{"formula": "Na3AuC4N4", "sg": "R3c", "xc": "r2SCAN+SOC", "remark": "doubtful", "directionally averaged hole effective mass (harmonic mean) [m₀]": 4.238}
{"formula": "magnesium boronitride (Mg3BN3)", "sg": "P4/mmm", "case": "started as P4/mmm", "xc": "DFT-r2SCAN", "remark": "doubtful", "directionally averaged hole effective mass (harmonic mean) [m₀]": 1.045}
{"formula": "Na3InP2O8", "sg": "C2/m", "xc": "mTASK", "directionally averaged hole effective mass (harmonic mean) [m₀]": 2.102}
{"formula": "CoSnCl6", "sg": "R-3", "xc": "DFT-r2SCAN", "remark": "doubtful", "directionally averaged hole effective mass (harmonic mean) [m₀]": 3.989}
{"formula": "NaLi2F3", "sg": "Immm", "xc": "AM05", "remark": "doubtful", "directionally averaged hole effective mass (harmonic mean) [m₀]": 2.442}
{"formula": "K2CdGeS4", "sg": "C2", "xc": "DFT-PBEsol", "directionally averaged hole effective mass (harmonic mean) [m₀]": 0.919, "G_Hill [GPa]": 9.93, "Hill Young's modulus E_H [GPa]": 26.46, "ν_VRH": 0.332, "polycrystalline P-wave velocity [km/s]": 3.580}
{"formula": "Y2ScAlN4", "sg": "Pmmm", "xc": "WC", "directionally averaged hole effective mass (harmonic mean) [m₀]": 0.312}
{"formula": "MgZn2WN4", "sg": "I-42m", "xc": "DFT (LDA)", "remark": "doubtful", "directionally averaged hole effective mass (harmonic mean) [m₀]": 0.875}
{"formula": "Sr3Ca3Ga4As8", "sg": "C2", "xc": "PBEsol+D3", "directionally averaged hole effective mass (harmonic mean) [m₀]": 0.200}
{"formula": "CsNaAsH", "sg": "P3m1", "xc": "AK13", "remark": "doubtful", "directionally averaged hole effective mass (harmonic mean) [m₀]": 2.549}
{"formula": "InGaV2O8", "sg": "C2/m", "xc": "PBEsol+U", "remark": "doubtful", "directionally averaged hole effective mass (harmonic mean) [m₀]": 1.878}
{"formula": "Ba4P2IBr", "sg": "P2/m", "xc": "DFT-r2SCAN", "remark": "doubtful", "directionally averaged hole effective mass (harmonic mean) [m₀]": 1.650}
{"formula": "Sn4PbTe5", "sg": "I4", "xc": "DFT-HSE06", "directionally averaged hole effective mass (harmonic mean) [m₀]": 0.051}
{"formula": "BaSr2CaSe3S", "sg": "Pm", "xc": "AM05", "directionally averaged hole effective mass (harmonic mean) [m₀]": 0.441, "mixing energy relative to BaSr2CaSe4 and BaSr2CaS4 in the P2/m structure [meV atom⁻¹]": 10.46}
{"formula": "KB2SbO6", "sg": "R-3", "xc": "DFT-PBEsol", "remark": "doubtful", "directionally averaged hole effective mass (harmonic mean) [m₀]": 3.234}
{"formula": "LuGa2AlO6", "sg": "R-3", "xc": "DFT-PBEsol", "directionally averaged hole effective mass (harmonic mean) [m₀]": 2.189, "G_Hill [GPa]": 94.55, "Hill Young's modulus E_H [GPa]": 240.7, "elastic stiffness coefficient c11 [GPa]": 373.2, "elastic stiffness coefficient c12 [GPa]": 142.7}
{"formula": "MgAg2SnSe3Te", "sg": "Cm", "xc": "DFT-r2SCAN", "directionally averaged hole effective mass (harmonic mean) [m₀]": 0.219}
{"formula": "Bi3O4Br", "sg": "P4/mmm", "xc": "PBEsol+D3", "directionally averaged hole effective mass (harmonic mean) [m₀]": 2.401, "G_Hill [GPa]": 36.04, "Hill Young's modulus E_H [GPa]": 92.95, "elastic stiffness coefficient c11 [GPa]": 147.0, "elastic stiffness coefficient c12 [GPa]": 86.11}
{"formula": "Br4ICl3", "sg": "Imm2", "xc": "DFT (LDA)", "remark": "doubtful", "directionally averaged hole effective mass (harmonic mean) [m₀]": 1.401}
{"formula": "MgLaAgP2", "sg": "P3m1", "xc": "MVS", "directionally averaged hole effective mass (harmonic mean) [m₀]": 0.434}
{"formula": "K5AgO2Te", "sg": "P4/mmm", "xc": "DFT-r2SCAN", "directionally averaged hole effective mass (harmonic mean) [m₀]": 1.996, "max. Γ phonon freq. (computed cell) [cm-1]": 531.7}
{"formula": "Pb5S3Se2", "sg": "C2/m", "xc": "DFT-r2SCAN", "remark": "doubtful", "directionally averaged hole effective mass (harmonic mean) [m₀]": 0.143}
{"formula": "Ba4NaCuO6", "sg": "C2/m", "xc": "DFT-r2SCAN", "remark": "doubtful", "directionally averaged hole effective mass (harmonic mean) [m₀]": 1.248}
{"formula": "Zr4Fe2Pt2Bi3Sb", "sg": "C2", "xc": "DFT-PBEsol", "directionally averaged hole effective mass (harmonic mean) [m₀]": 1.165, "G_Hill [GPa]": 60.10, "Hill Young's modulus E_H [GPa]": 157.2, "ν_VRH": 0.308, "polycrystalline P-wave velocity [km/s]": 4.471}
{"formula": "AuInS2", "sg": "R-3m", "xc": "DFT-r2SCAN", "remark": "doubtful", "directionally averaged hole effective mass (harmonic mean) [m₀]": 0.617}
{"formula": "AgBGeO4", "sg": "I-4", "xc": "DFT-r2SCAN", "remark": "doubtful", "directionally averaged hole effective mass (harmonic mean) [m₀]": 3.275}
{"formula": "GaAl2N3", "sg": "I-4m2", "case": "-2% biaxial strain in the (001) plane", "xc": "MS2", "remark": "doubtful", "directionally averaged hole effective mass (harmonic mean) [m₀]": 0.570}
{"formula": "LiAlS2O8", "sg": "C2/m", "xc": "r2SCAN+D3(BJ)", "directionally averaged hole effective mass (harmonic mean) [m₀]": 1.821}
{"formula": "CuZnHgBSe4", "sg": "I-4", "xc": "DFT-r2SCAN", "directionally averaged hole effective mass (harmonic mean) [m₀]": 0.308}
{"formula": "Ag3NbS4", "sg": "I-43m", "xc": "DFT-PBEsol", "directionally averaged hole effective mass (harmonic mean) [m₀]": 0.821}
{"formula": "Na2ZnO2", "sg": "Ibam", "xc": "DFT-PBEsol", "remark": "doubtful", "directionally averaged hole effective mass (harmonic mean) [m₀]": 1.341}
{"formula": "lithia (Li2O)", "sg": "Fm-3m", "xc": "DFT-r2SCAN", "remark": "doubtful", "directionally averaged hole effective mass (harmonic mean) [m₀]": 1.398}